RPBE//r2SCAN+rVV10 predicts that the reaction Co(C5H5)(CO)* → Co(C5H5)* + CO* (further dissociation; following CoCp(CO)2 → Co(C5H5)(CO)* + CO*; the grafted Co is bonded to three Al of the surface) on bare Al(111) (1.10 nm² cell) (remark: not checked against measurements) has a reaction energy (ΔE_rxn) of 0.41 eV and a best-site reaction energy to the product, among the sites sampled of 0.37 eV. r²SCAN gives a Ga atom (bonded to 6 O; 3.33 Å from the defect) at an O vacancy holding two H (charge 0; as two H on metals; the missing O was bonded to 3 Ga; nearest metals Ga at 1.7 Å, Ga at 1.9 Å, Ga at 2.0 Å, Ga at 3.2 Å and Zn at 3.2 Å) in a-GaZnO (Ga:Zn = 5:1) (remark: such values missed their lab check; a learned potential made the glass; includes a lasting rearrangement of the glass) a gallium-71 quadrupolar coupling C_Q of 22.2 MHz and a quadrupolar asymmetry of 0.35. rev-vdW-DF2//r2SCAN+rVV10 gives the reaction Ni(HCOO)* + F* → Ni vacancy + NiF(HCOO)(g) at a top Ni atom (originally bonded to 5 F) on (110) facet of NiF₂ (1.20 nm² cell) (remark: not checked against measurements) an energy cost of releasing the etch product from the surface into the gas phase of 4.68 eV. HSE06 gives a defect pair of Ge substituting for Si and C substituting for Si in β-trisilicon tetranitride (in its lowest form at each charge) (remark: not checked against measurements) a trace of the relaxation volume tensor for q = -2, EF at the VBM of 2.5 Å^3, a relaxation volume for q = -2, EF at the CBM of -2.0 Å^3, a sensitivity of the defect formation energy to biaxial tensile strain in the (001) plane, charge state -2, electron chemical potential at the VBM of 31 meV/%, a strain derivative of the defect formation energy for uniaxial stress along [100] (tensile strain positive), charge state -2, EF at the VBM, minimum over defect orientations of -8 meV/% and a maximum strain derivative of the defect formation energy over orientations, uniaxial tension along [100], charge state -2, Fermi level at the VBM of 41 meV/%. G0W0@ωB97X-D3(BJ)//ωB97X-D3(BJ) predicts that gaseous LiCp (name: (cyclopentadienyl)lithium) has a negative of the energy of occupied level 1 relative to vacuum, counted from the highest, degenerate levels grouped of 8.1 eV. transition-state theory on RPBE with r2SCAN+rVV10's prefactor predicts that a single Bi adatom at a close-packed step on the Pt(100) surface (remark: the same calculation in r2SCAN+rVV10 missed its lab check on barriers) has a k_terrace per path for hopping (T = 25 °C) of 0.00026 s⁻¹, a k_terrace per path for hopping (T = 100 °C) of 0.40 s⁻¹, a k_terrace per path for hopping (T = 250 °C) of 1700 s⁻¹ and a k_terrace per path for hopping (T = 400 °C) of 170000 s⁻¹. r²SCAN predicts that Sb substituting for Si at the coincidence interface of C54 TiSi2(001) with bcc Ta(110) (substituting for Si 3.1 Å from the interface plane, one solute atom per 1.18 nm², matched at 6:15 surface cells, rotated by 10.7°, Ta strained by 1.6% and 0.2%, with a the shortest axis and c the longest) (remark: not checked against measurements; an idealized interface, with no sites tried inside the Ta) has an E_seg vs. substitutional solute in bulk TiSi₂ (E_seg < 0: segregation favored) of -0.43 eV. TASK gives the Ti-for-Si substitution in the near-interface region of SiO₂ on polar-oriented 4H-SiC (1.3 Å into the 4H-SiC from interface 2, the C face, (000-1), of 4H-SiC against SiO2, at a site bonded to 4 C) (remark: one site in one model; includes a wider rearrangement of the stack; its depth differs with its charge) a U_eff (q = -1) of -1.28 eV.